HSE06 with spin–orbit coupling gives hole carriers in Ge3O8Sn (Immm) a Seebeck coefficient at 600 K (doping 1e+18 per cm³) of 630 μV/K, a Seebeck coefficient at 600 K (doping 1e+19 per cm³) of 432 μV/K, a Seebeck coefficient at 600 K (doping 1e+20 per cm³) of 241 μV/K and a Seebeck coefficient at 600 K (doping 1e+21 per cm³) of 92 μV/K. r²SCAN with spin–orbit coupling predicts that hole carriers in I3La (Cmcm) has a Seebeck coefficient at 600 K (doping 1e+18 per cm³) of 550 μV/K, a Seebeck coefficient at 600 K (doping 1e+19 per cm³) of 354 μV/K, a Seebeck coefficient at 600 K (doping 1e+20 per cm³) of 173 μV/K and a Seebeck coefficient at 600 K (doping 1e+21 per cm³) of 58 μV/K. HSE06 with spin–orbit coupling gives hole carriers in Nb3S5 (P1) a Seebeck coefficient at 600 K (doping 1e+18 per cm³) of 50 μV/K, a Seebeck coefficient at 600 K (doping 1e+19 per cm³) of 52 μV/K, a Seebeck coefficient at 600 K (doping 1e+20 per cm³) of 62 μV/K and a Seebeck coefficient at 600 K (doping 1e+21 per cm³) of 34 μV/K. r²SCAN with spin–orbit coupling predicts that electron transport in In2Se2Te (I4_1md) has a Seebeck coefficient at 600 K (doping 1e+18 per cm³) of -384 μV/K, a Seebeck coefficient at 600 K (doping 1e+19 per cm³) of -198 μV/K and a Seebeck coefficient at 600 K (doping 1e+20 per cm³) of -85 μV/K. HSE06 with spin–orbit coupling predicts that hole carriers in O3PbZr (R-3c) has a Seebeck coefficient at 600 K (doping 1e+18 per cm³) of 648 μV/K, a Seebeck coefficient at 600 K (doping 1e+19 per cm³) of 450 μV/K, a Seebeck coefficient at 600 K (doping 1e+20 per cm³) of 258 μV/K and a Seebeck coefficient at 600 K (doping 1e+21 per cm³) of 100 μV/K. r²SCAN with spin–orbit coupling gives hole carriers in 2H-AsGa (remark: The undoped crystal's own electrons and holes change the coefficient by 10 μV/K or more up to 10¹⁸ per cm³ at 900 K, and the second set's often at heavier doping and lower temperature too. Those values hang on the gap, and on giving electrons and holes the same relaxation time. r2SCAN usually makes a gap too narrow. HSE06 gives these bands a gap of 1.23 eV) a Seebeck coefficient at 600 K (doping 1e+18 per cm³) of 513 μV/K, a Seebeck coefficient at 600 K (doping 1e+19 per cm³) of 322 μV/K, a Seebeck coefficient at 600 K (doping 1e+20 per cm³) of 162 μV/K and a Seebeck coefficient at 600 K (doping 1e+21 per cm³) of 64 μV/K. r²SCAN with spin–orbit coupling gives hole carriers in Cu2In2STe3 (C2) (remark: The undoped crystal's own electrons and holes change the coefficient by 10 μV/K or more up to 10¹⁸ per cm³ at 600 K and up to 10¹⁹ at 900 K, and the second set's often at heavier doping and lower temperature too. Those values, of which some even have their sign reversed, hang on the gap, and on giving electrons and holes the same relaxation time. r2SCAN usually makes a gap too narrow. HSE06 gives these bands a gap of 0.85 eV) a Seebeck coefficient at 600 K (doping 1e+18 per cm³) of 138 μV/K, a Seebeck coefficient at 600 K (doping 1e+19 per cm³) of 375 μV/K, a Seebeck coefficient at 600 K (doping 1e+20 per cm³) of 206 μV/K and a Seebeck coefficient at 600 K (doping 1e+21 per cm³) of 88 μV/K. HSE06 with spin–orbit coupling gives hole carriers in Bi2O12S3 (R-3) (remark: The holes are so heavy that they may hop rather than move in bands, which the calculation assumes) a Seebeck coefficient at 600 K (doping 1e+18 per cm³) of 814 μV/K, a Seebeck coefficient at 600 K (doping 1e+19 per cm³) of 615 μV/K, a Seebeck coefficient at 600 K (doping 1e+20 per cm³) of 416 μV/K and a Seebeck coefficient at 600 K (doping 1e+21 per cm³) of 214 μV/K. HSE06 with spin–orbit coupling predicts that electron transport in FO3Tc (P2_1/c) has a Seebeck coefficient at 600 K (doping 1e+18 per cm³) of -783 μV/K, a Seebeck coefficient at 600 K (doping 1e+19 per cm³) of -585 μV/K, a Seebeck coefficient at 600 K (doping 1e+20 per cm³) of -387 μV/K and a Seebeck coefficient at 600 K (doping 1e+21 per cm³) of -194 μV/K. HSE06 with spin–orbit coupling gives electron transport in Na2O4S-V a Seebeck coefficient at 600 K (doping 1e+18 per cm³) of -500 μV/K, a Seebeck coefficient at 600 K (doping 1e+19 per cm³) of -305 μV/K and a Seebeck coefficient at 600 K (doping 1e+20 per cm³) of -129 μV/K. r²SCAN with spin–orbit coupling predicts that hole carriers in AuKSe (Cmcm) has a Seebeck coefficient at 600 K (doping 1e+18 per cm³) of 635 μV/K, a Seebeck coefficient at 600 K (doping 1e+19 per cm³) of 438 μV/K, a Seebeck coefficient at 600 K (doping 1e+20 per cm³) of 255 μV/K and a Seebeck coefficient at 600 K (doping 1e+21 per cm³) of 123 μV/K. r²SCAN with spin–orbit coupling gives electron transport in P2S3Se3Sn (R3) (remark: The undoped crystal's own electrons and holes change the coefficient by 10 μV/K or more up to 10¹⁸ per cm³ at 900 K, and the second set's often at heavier doping and lower temperature too. Those values hang on the gap, and on giving electrons and holes the same relaxation time. r2SCAN usually makes a gap too narrow. HSE06 gives these bands a gap of 1.51 eV) a Seebeck coefficient at 600 K (doping 1e+18 per cm³) of -550 μV/K, a Seebeck coefficient at 600 K (doping 1e+19 per cm³) of -359 μV/K, a Seebeck coefficient at 600 K (doping 1e+20 per cm³) of -209 μV/K and a Seebeck coefficient at 600 K (doping 1e+21 per cm³) of -98 μV/K. r²SCAN with spin–orbit coupling predicts that holes in Ba4Te2SeS (P2/m) has a Seebeck coefficient at 600 K (doping 1e+18 per cm³) of 567 μV/K, a Seebeck coefficient at 600 K (doping 1e+19 per cm³) of 372 μV/K, a Seebeck coefficient at 600 K (doping 1e+20 per cm³) of 202 μV/K and a Seebeck coefficient at 600 K (doping 1e+21 per cm³) of 94 μV/K. r²SCAN with spin–orbit coupling gives hole carriers in Al2AuCuTe4 (I-4) a Seebeck coefficient at 600 K (doping 1e+18 per cm³) of 572 μV/K, a Seebeck coefficient at 600 K (doping 1e+19 per cm³) of 376 μV/K, a Seebeck coefficient at 600 K (doping 1e+20 per cm³) of 196 μV/K and a Seebeck coefficient at 600 K (doping 1e+21 per cm³) of 81 μV/K. r²SCAN with spin–orbit coupling predicts that hole carriers in Cs3F7Si (P4/mbm) has a Seebeck coefficient at 600 K (doping 1e+18 per cm³) of 837 μV/K, a Seebeck coefficient at 600 K (doping 1e+19 per cm³) of 638 μV/K, a Seebeck coefficient at 600 K (doping 1e+20 per cm³) of 440 μV/K and a Seebeck coefficient at 600 K (doping 1e+21 per cm³) of 239 μV/K. HSE06 with spin–orbit coupling gives electron transport in F13RbSb4 (I4/m) a Seebeck coefficient at 600 K (doping 1e+18 per cm³) of -699 μV/K, a Seebeck coefficient at 600 K (doping 1e+19 per cm³) of -500 μV/K, a Seebeck coefficient at 600 K (doping 1e+20 per cm³) of -304 μV/K and a Seebeck coefficient at 600 K (doping 1e+21 per cm³) of -119 μV/K.